First-principles data

According to GGA-PBEsol, SiGeS4 (I-4) (1/1 SL) has a volume of 22.5 Å³ per atom.
At the PET-OMat-S (machine-learned potential) level, Hf2Ti2In (Pmmn) (2/2 SL) shows a bulk modulus of 98 GPa.
At the MACE-MPA-0 (machine-learned potential) level, 2H-germanium carbide shows an elastic constant C44 of 86.41 GPa, a Poisson's ratio (Hill average) of 0.244, a Vickers hardness (empirical estimate) of 16.46 GPa, a longitudinal speed of sound in a polycrystal of 7.547 km/s, a transverse speed of sound in a polycrystal of 4.389 km/s and an elastic Debye temperature of 626.1 K.
At the HSE level, Mg2Zn2S2SeTe (Pmm2) (1/1 SL) shows a density of 3.830 g/cm³, a mean distance to the nearest neighbour of 2.457 Å, a lattice constant a of 4.076 Å, a lattice constant b of 4.135 Å, a lattice constant c of 11.58 Å and a mean distance from Zn to its 4 nearest neighbours of 2.477 Å.
According to PET-MAD-S 1.6 (machine-learned potential), K2Na2PoTe (P4mm) (1 + 1 superlattice) has an energy of formation of -1.16 eV per atom.
According to revTPSS, CaMgCu2 (P4/mmm) has a calculated band gap of 0.00 eV.
At the DFT-LDA level, TaNbRu2Co2Al2 (P-4m2) (1/1 SL) shows a density of states within about 0.4 eV of the Fermi level of 0.811 states/eV per atom, a spin polarisation near the Fermi level of 11.41 % and a largest spin moment on one atom of 0.347 μB.
At the vdW-DF level, a free-standing 2D crystal of Ni2AsSe2 (two monolayers in the same orientation, selenium above arsenic) shows a work function of 5.31 eV.
At the DFT-LDA level, TaOF2 (P4/mmm) shows a density of states within about 0.4 eV of the Fermi level of 0.442 states/eV per atom.
At the r²SCAN level, Ba2Sr2Hg3Ga (Pmm2) (1/1 SL) shows an energy of formation of -0.50 eV per atom.
According to r²SCAN, ZrNi2SiGe (P4/mmm) (2/2 SL) has a calculated band gap of 0.00 eV.
At the r²SCAN level, GdZn2SiGe (P4/mmm) (1/1 SL) shows a net moment of 1.44 μB per atom.
According to PBEsol+DMFT, CrFeIrPt (Pmm2) (2/2 SL) (remark: not the ground state) has a largest lasting moment of a d shell in the paramagnet of 3.608 μB and a largest instantaneous moment of a d shell of 3.830 μB.
According to GGA-PBEsol, Li4AgAuSb2 (P-4m2) (2/2 SL) has a volume of 17.4 Å³ per atom.
According to PBEsol+D3(BJ), LaAlSe2 (Pm) (remark: doubtful: it includes the strain energy of another functional's geometry) has an energy of formation of -1.36 eV per atom.
According to GGA-PBEsol, Hf3Zr3PtPd (R-3) (2 + 2 superlattice) has a density of states within about 0.4 eV of the Fermi level of 1.050 states/eV per atom.
At the PET-OMAD-S (machine-learned potential) level, YGaGe (P2/m) (1/1 SL) shows an energy of formation of -0.65 eV per atom.
At the PBEsol+DMFT level, Sr2Fe2As2N (C2/m) shows a largest lasting moment of a d shell in the paramagnet of 0.557 μB, a largest instantaneous moment of a d shell of 1.915 μB and a mass enhancement of the quasiparticles of 1.591.
At the HSE level, Nb2SnSiAs2 (P-4m2) (1/1 SL) shows a calculated band gap of 0.00 eV.
At the DFT-LDA level, CsCl-type TaW shows a volume of 16.1 Å³ per atom.
At the HSEsol level, AuZn2 (Fm-3m) shows a density of states within about 0.4 eV of the Fermi level of 0.315 states/eV per atom.
At the r²SCAN level, BaSrAu2P2 (I-4m2) (1/1 SL) shows a volume of 24.5 Å³ per atom.
At the r²SCAN level, Gd2VAsO8 (I-4m2) (1/1 SL) (remark: doubtful) shows a hole mass (harmonic mean over directions) of 4.258 m_e.
According to HSE, Nb2Al3Pt3 (Pmmm) (1/1 SL) has a volume of 15.5 Å³ per atom.